Calculated properties

When LaAsS in Pnma, No. 62 is calculated with r²SCAN, the G-modulus is 48 GPa and the elastic modulus (E) is 118 GPa. When LiTiNbO5 in Pnma is calculated with r²SCAN, the G-modulus is 59 GPa and the elastic modulus (E) is 155 GPa. When Cu6MnWSe8 in P-4m2, No. 115 is calculated with r2SCAN+rVV10, the G-modulus is 22 GPa and the elastic modulus (E) is 56 GPa. We ran r²SCAN on Ti4MoN4 in I4/m and found that its G-modulus is 177 GPa and its elastic modulus (E) is 436 GPa. When AgZnGaTe3 in Cm, No. 8 is calculated with r2SCAN+rVV10, the G-modulus is 19 GPa and the elastic modulus (E) is 52 GPa. When SrPrEuNbO6 in P-1, No. 2 is calculated with r2SCAN+rVV10, the G-modulus is 62 GPa and the elastic modulus (E) is 162 GPa. When Pd5GeBi in P4/mmm, No. 123 is calculated with r²SCAN, the G-modulus is 39 GPa and the elastic modulus (E) is 107 GPa. We ran GGA-PBEsol on Ba15Hf16GeO48 in R3m, No. 160 and found that its G-modulus is 98 GPa and its elastic modulus (E) is 244 GPa. We ran r2SCAN+U on Mo4(P4O13)(PO4)(P2O7) in P-1, No. 2 and found that its G-modulus is 43 GPa and its elastic modulus (E) is 110 GPa. When PrAu9Zn3 in C2/m, No. 12 is calculated with r²SCAN, the G-modulus is 21 GPa and the elastic modulus (E) is 59 GPa. We ran GGA-PBEsol on CoP in Pnma and found that its G-modulus is 121 GPa and its elastic modulus (E) is 308 GPa. When Pb6SiO8 in F-43m is calculated with r²SCAN, the G-modulus is 22 GPa and the elastic modulus (E) is 55 GPa. We ran r²SCAN on NaI3O8 in P-4 and found that its G-modulus is 12 GPa and its elastic modulus (E) is 29 GPa. When In3AsP2 in Cc is calculated with r²SCAN, the G-modulus is 32 GPa and the elastic modulus (E) is 83 GPa. When Bi2Sb2S3 in R-3m, No. 166 is calculated with r2SCAN+D4, the G-modulus is 19 GPa and the elastic modulus (E) is 48 GPa. When HfNb4Sb4 in I4/m is calculated with GGA-PBEsol, the G-modulus is 63 GPa and the elastic modulus (E) is 158 GPa. We ran r²SCAN on URhGe in Pnma, No. 62 and found that its G-modulus is 42 GPa and its elastic modulus (E) is 113 GPa. When HoNiAl4 in Cmcm is calculated with r²SCAN, the G-modulus is 67 GPa and the elastic modulus (E) is 165 GPa. When Ra3Ru2O7 in I4/mmm, No. 139 is calculated with r²SCAN, the G-modulus is 58 GPa and the elastic modulus (E) is 149 GPa. When FePt3Be2 in P4/mmm, No. 123 is calculated with r²SCAN, the G-modulus is 109 GPa and the elastic modulus (E) is 280 GPa. When LaMgPd2Al in P4/nmm is calculated with r²SCAN, the G-modulus is 19 GPa and the elastic modulus (E) is 54 GPa. We ran r²SCAN on HfCoZn in Imma and found that its G-modulus is 73 GPa and its elastic modulus (E) is 186 GPa. We ran r2SCAN+U+rVV10 on Cr2TeO6 in P4_2/mnm, No. 136 and found that its G-modulus is 116 GPa and its elastic modulus (E) is 296 GPa. When NbZn2Ga in P4/mmm is calculated with r2SCAN+rVV10, the G-modulus is 92 GPa and the elastic modulus (E) is 229 GPa.